crystal  system  functional  remark  result
Ti(0001)-supported Al3 cluster  minimum-energy surface-parallel geometry  PBEsol  the program warned about an electronic state; the slab's magnetism may be an artefact  shortest Al-Al internuclear distance in the cluster 2.72 Å; minimum distance to surface Ti atoms 2.53 Å; Σm_Hirshfeld over the cluster atoms (spin only) 0.0 Bohr magnetons; cluster–support adhesion energy, E$_{adh}$ (gas-phase cluster fixed in the adsorbed geometry as reference, positive for binding) 8.73 eV
cluster of 5 Al atoms on Si(111) terminated by a single H on each top Si atom  minimum-energy piled-up or vertical arrangement  r2SCAN+rVV10  the heaped form may be barely stable, or a saddle  shortest Al-Al internuclear distance in the cluster 2.50 Å; minimum distance to surface H atoms 2.01 Å; Σm_Hirshfeld over the cluster atoms (spin only) 0.8 Bohr magnetons; cluster–support adhesion energy, E$_{adh}$ (gas-phase cluster fixed in the adsorbed geometry as reference, positive for binding) 0.80 eV
Al_2 on θ-TaN(0001) terminated by 1 ML NH at the next N sites  minimum-energy piled-up or vertical arrangement  PBEsol  an idealized termination  shortest Al-Al internuclear distance in the cluster 2.63 Å; minimum distance to surface N atoms 1.91 Å; net Bader charge of the cluster 1.63 e; Σm_Hirshfeld over the cluster atoms (spin only) 0.0 Bohr magnetons; cluster–support adhesion energy, E$_{adh}$ (gas-phase cluster fixed in the adsorbed geometry as reference, positive for binding) 3.89 eV
Ir(111)-supported Al6 cluster  minimum-energy surface-parallel geometry  r2SCAN+rVV10  -  shortest Al-Al internuclear distance in the cluster 2.75 Å; minimum distance to surface Ir atoms 2.45 Å; net Bader charge of the cluster 8.13 e; Σm_Hirshfeld over the cluster atoms (spin only) 0.0 Bohr magnetons; cluster–support adhesion energy, E$_{adh}$ (gas-phase cluster fixed in the adsorbed geometry as reference, positive for binding) 19.11 eV